{"formula": "beta-SnTe(001) slab", "case": "thickness t = 12.6 Å", "xc": "HSEsol", "valence band maximum below the vacuum level [eV]": 4.2}